NaAlCr2O8 [C2/m]
functional: r²SCAN
theoretical band gap: 2.20 eV

Sb2Se3 [R-3m], at 2 GPa
functional: PBEsol
theoretical band gap: 0.00 eV
expt.: Sb2Se3 (Pnma) at ambient pressure: band gap = 1.2 eV (300 K)